Calculations on a substitutional nitrogen impurity (N_O) in amorphous In-Ga-Zn-O of composition In:Ga:Zn = 10:1:1 with HISS (remark: a learned potential made the glass; not checked against measurements, and a related check on crystals missed; the sites that gave a value needn't be typical) yield a width (standard deviation) of the distribution over sites of V_O filling energies (from half a molecule of N2, charge going from 0 to -1, E_F = E_CBM) of 0.52 eV and a width (standard deviation) of the distribution over sites of V_O filling energies (from half a molecule of N2, charge going from +2 to -1, E_F = E_CBM) of 0.76 eV.